Calculated properties

reaction WH2Cp2(g) + 5 HCHO(g) → W(s) + 5 C2H2(g) + 5 CO(g) + 6 H2(g) by ωB97M-V with measured sublimation enthalpies (remark: this method missed its lab check) => ΔH_r at 298 K 9.34 eV
reaction MoH2Cp2(g) + 3 SiH3Cl(g) → MoSi2(s) + cyclo[CH(SiCl3)CHCHCHCH](g) + CpH(g) + 5 H2(g) by CCSD(T) with measured sublimation enthalpies and rev-vdW-DF2's formation energy of the solid => ΔH_r at 298 K -2.42 eV